Calculated properties

At the r2SCAN (VASP) level, substitutional B on the In site at the (111) intrinsic stacking fault in cubic AsIn (space group F-43m, No. 216) (net charge 0 e) shows a Bader charge of B (on the site nearest the fault plane) of 0.2 e, a shortest B-As distance (on the site nearest the fault plane) of 2.186 Å, a displacement of B off its site (on the site nearest the fault plane) of 0.02 Å, a Bader charge of B (far from the fault) of 0.2 e, a shortest B-As distance (far from the fault) of 2.183 Å and a displacement of B off its site (far from the fault) of 0.00 Å.
According to r2SCAN on r2SCAN+rVV10 geometries, a B atom (in BBr2; bonded to 2 Br, and to 3 Cu of the surface) of reacted BBr3 (split into BBr2 (on Cu) and Br (on Cu)) on clean Cu(111) surface (coverage 1.14 × 10¹⁴ cm⁻²) (remark: other products may be lower) has a Bader charge of B (ground state) of 0.73 e, a Bader charge of B (with the core hole, counting its charge) of -0.43 e and an adsorbate's gain of Bader electrons with the core hole (which overstates the charge transfer) of 1.32.